DFT results

Ag$_{3}$CuAl$_{2}$ in No. 156, zinc atom occupying an aluminum lattice site (ZnAl) (site 2 of 2), substitution level 1/8 by DFT-LDA → density of electronic states g(E) within roughly 0.4 eV on either side of the Fermi level 0.271 states/eV per atom
Mn$_{2}$FeGa in No. 225, neutral gallium vacancy (VGa), calculated in a cell of 32 atoms by r²SCAN → density of electronic states g(E) within roughly 0.4 eV on either side of the Fermi level 0.864 states/eV per atom, spin polarization near E$_{F}$ -17.06 %, net magnetic moment of the simulation cell (spin only) 67.3 μB, largest atomic spin magnetic moment 3.447 μB
Ba3Nb2S7 in I4/mmm, neutral Ba vacancy (12-fold site), 24-atom cell by r²SCAN (remark: doubtful: the average over energy may be far from the value at the Fermi level itself, and can even change the other way) → density of electronic states g(E) within roughly 0.4 eV on either side of the Fermi level 0.236 states/eV per atom
HfZrCS in No. 187 by MS0 → density of electronic states g(E) within roughly 0.4 eV on either side of the Fermi level 0.210 states/eV per atom
MgVRuCo in No. 216 by LAK → density of electronic states g(E) within roughly 0.4 eV on either side of the Fermi level 0.382 states/eV per atom
Pd$_{4}$Cu$_{5}$ in No. 71, neutral palladium vacancy (VPd), calculated in a cell of 27 atoms by r²SCAN → density of electronic states g(E) within roughly 0.4 eV on either side of the Fermi level 0.519 states/eV per atom
CaLa$_{2}$CoBi in No. 10 by optB88-vdW → density of electronic states g(E) within roughly 0.4 eV on either side of the Fermi level 0.618 states/eV per atom
PdNi$_{2}$S$_{4}$ in No. 141 by AM05 → density of electronic states g(E) within roughly 0.4 eV on either side of the Fermi level 0.554 states/eV per atom
HfWZn$_{4}$ in No. 216, neutral tungsten vacancy (VW), calculated in a cell of 24 atoms by MS0 (remark: doubtful: the average over energy may be far from the value at the Fermi level itself, and can even change the other way) → density of electronic states g(E) within roughly 0.4 eV on either side of the Fermi level 0.544 states/eV per atom
Ca$_{2}$AgIn$_{5}$ in No. 139, neutral antisite indium on the silver sublattice (InAg), calculated in a cell of 32 atoms by HSE → density of electronic states g(E) within roughly 0.4 eV on either side of the Fermi level 0.389 states/eV per atom
NbMo3Se6Te2 in P3m1 by rVV10 → density of electronic states g(E) within roughly 0.4 eV on either side of the Fermi level 0.282 states/eV per atom
Hf$_{6}$C$_{5}$ in No. 166, neutral hafnium vacancy (VHf) (site 2 of 3), calculated in a cell of 33 atoms by GAM → density of electronic states g(E) within roughly 0.4 eV on either side of the Fermi level 0.323 states/eV per atom